First-principles data

Crystal  Symmetry  Case  Method  Remark  Result  observed
orthorhombic Cd<sub>2</sub>YPt  #63  -  GAM  -  electronic density of states near the Fermi level (within about 0.2 eV) 0.468 states/eV per atom  -
CuRhAl4  Cmmm  -  HSE06  -  electronic density of states near the Fermi level (within about 0.2 eV) 0.080 states/eV per atom  -
tetragonal Sc<sub>4</sub>ZrN<sub>5</sub>  #87  -  MS0  -  electronic density of states near the Fermi level (within about 0.2 eV) 0.141 states/eV per atom  -
tetragonal Nb<sub>3</sub>WMo<sub>4</sub>  #123  -  HSE06  -  electronic density of states near the Fermi level (within about 0.2 eV) 0.480 states/eV per atom; polycrystalline shear modulus in the Voigt-Reuss-Hill approximation 95.64 GPa; Young's modulus (Voigt–Reuss–Hill average) 254.8 GPa; elastic tensor component C<sub>11</sub> 456.2 GPa; elastic tensor component C<sub>12</sub> 150.2 GPa; elastic tensor component C<sub>13</sub> 152.4 GPa  -
orthorhombic ordered NbPd<sub>2</sub>In<sub>0.5</sub>Ga<sub>0.5</sub>  #47  -  PBEsol  -  electronic density of states near the Fermi level (within about 0.2 eV) 0.638 states/eV per atom  -
tetragonal MnAl  #123  -0.75% uniaxial strain parallel to [001]  PBEsol  -  electronic density of states near the Fermi level (within about 0.2 eV) 0.540 states/eV per atom; Fermi-surface average of v<sub>F</sub> 4.650 10⁵ m/s; spin polarisation of the electronic states near the Fermi level -40.27 %; maximum site-projected spin moment 2.259 μ_B; E(ε) − E(0) 0.209 meV per atom; uniaxial tensile stress (negative in compression) -0.529 GPa  unstrained MnAl (τ, P4/mmm): ordered moment 1.94 μB (for Mn)
V3Co2  P4/mmm  -  EV93  -  electronic density of states near the Fermi level (within about 0.2 eV) 0.963 states/eV per atom; spin polarisation of the electronic states near the Fermi level 56.17 %; maximum site-projected spin moment 1.320 μ_B  -
monoclinic Ta<sub>2</sub>Nb<sub>5</sub>  #12  -  LAK  -  electronic density of states near the Fermi level (within about 0.2 eV) 1.302 states/eV per atom  -
tetragonal TaPd<sub>7</sub>  #139  (110) in-plane biaxial strain of +3%  r2SCAN  -  electronic density of states near the Fermi level (within about 0.2 eV) 0.433 states/eV per atom; mean biaxial stress (tension positive) 9.249 GPa  -
monoclinic NbZrW<sub>2</sub>C<sub>4</sub>  #10  constrained to the HfZrW<sub>2</sub>C<sub>4</sub> lattice  HSE06  -  electronic density of states near the Fermi level (within about 0.2 eV) 0.289 states/eV per atom  -
RhCu2  Cmcm  -  r2SCAN  -  electronic density of states near the Fermi level (within about 0.2 eV) 1.003 states/eV per atom; polycrystalline shear modulus in the Voigt-Reuss-Hill approximation 57.10 GPa; Young's modulus (Voigt–Reuss–Hill average) 155.8 GPa; Poisson's ratio (Voigt–Reuss–Hill average) 0.364; polycrystalline longitudinal sound velocity 5.102 km s⁻¹; aggregate shear-wave velocity V<sub>S</sub> 2.358 km s⁻¹  -
Na3Mg4Y  P4/mmm  -  r2SCAN  -  electronic density of states near the Fermi level (within about 0.2 eV) 0.627 states/eV per atom  -
CeCoNiP2  P4/nmm  -  PBEsol  doubtful  electronic density of states near the Fermi level (within about 0.2 eV) 0.616 states/eV per atom  -
orthorhombic Ge<sub>3</sub>C  #44  -  r2SCAN  -  electronic density of states near the Fermi level (within about 0.2 eV) 0.061 states/eV per atom  -
SrNbS3  Pm-3m  -  LDA (VWN)  -  electronic density of states near the Fermi level (within about 0.2 eV) 0.290 states/eV per atom  -
orthorhombic TaHf<sub>2</sub>Cr<sub>4</sub>Mo  #47  constrained to the TaNb<sub>2</sub>Cr<sub>4</sub>Mo lattice  HSE06  -  electronic density of states near the Fermi level (within about 0.2 eV) 0.796 states/eV per atom  -
rhombohedral LaScP<sub>2</sub>  #166  -  PBEsol  -  electronic density of states near the Fermi level (within about 0.2 eV) 0.147 states/eV per atom  -
hexagonal NbSe  #187  constrained to the NbS lattice  r2SCAN  -  electronic density of states near the Fermi level (within about 0.2 eV) 0.523 states/eV per atom; Fermi-surface average of v<sub>F</sub> 5.993 10⁵ m/s  -
tetragonal Co<sub>2</sub>WAl<sub>3</sub>  #115  -  HSE06  -  electronic density of states near the Fermi level (within about 0.2 eV) 0.603 states/eV per atom  -
hexagonal PdSi  #194  at 3 GPa  HSE12  -  electronic density of states near the Fermi level (within about 0.2 eV) 0.315 states/eV per atom; Fermi-surface average of v<sub>F</sub> 10.86 10⁵ m/s  -
TiTaRe4  F-43m  -  rev-vdW-DF2  -  electronic density of states near the Fermi level (within about 0.2 eV) 1.281 states/eV per atom  -
tetragonal Ba<sub>2</sub>CoAuN  #123  (001) in-plane biaxial strain of +1%  PBEsol  -  electronic density of states near the Fermi level (within about 0.2 eV) 0.466 states/eV per atom; E(ε) − E(0) 1.808 meV per atom; mean biaxial stress (tension positive) 1.353 GPa  -
orthorhombic RuCu<sub>2</sub>Pt<sub>2</sub>Pd<sub>4</sub>  #44  -  LDA  -  electronic density of states near the Fermi level (within about 0.2 eV) 1.354 states/eV per atom  -
orthorhombic ordered PbGe<sub>0.75</sub>Sn<sub>0.25</sub>  #35  (100) in-plane biaxial strain of +2%  AM05  -  electronic density of states near the Fermi level (within about 0.2 eV) 0.301 states/eV per atom  -